We ran SOGGA on a neutral missing Ta atom (site 3 of 3) in Ta$_{3}$WS$_{7}$Se [#8] (36-atom cell) and found that its mean density of states in a window of roughly ±0.4 eV centred on E$_{F}$ is 0.506 states/eV per atom.
We ran MACE-MPA-0 (machine-learned potential) on Ti4AuGa3 [P4/mmm] and found that its cell volume per atom is 16.1 Å³ per atom.
We ran TM on C substituting for P in PdWP2 [P63/mmc] (1 in 16) and found that its mean density of states in a window of roughly ±0.4 eV centred on E$_{F}$ is 0.280 states/eV per atom.
We ran DFT-LDA on Nb4NiAs [P4/mcc] and found that its mean density of states in a window of roughly ±0.4 eV centred on E$_{F}$ is 0.890 states/eV per atom.
We ran PET-OMat-S (machine-learned potential) on Cd$_{3}$Y$_{3}$PtCu$_{2}$ [#189] and found that its bulk modulus B$_{0}$ is 77 GPa.
When In$_{7}$As$_{5}$Sb$_{2}$ [#71] is calculated with vdW-DF2, the mean density of states in a window of roughly ±0.4 eV centred on E$_{F}$ is 0.543 states/eV per atom.
When the (010) surface of InAl3Sb4 [Cm] (11.1 Å film) is calculated with HSE12, the ionization potential is 5.28 eV.
We ran DFT (PBEsol) on Mg on the Mn site in Cu3Au-type MnNi$_{3}$ (25% Mg) and found that its a is 3.524 Å, its avg. dopant–NN distance (12 neighbors) is 2.523 Å and its change in average atomic volume is 1.727 %.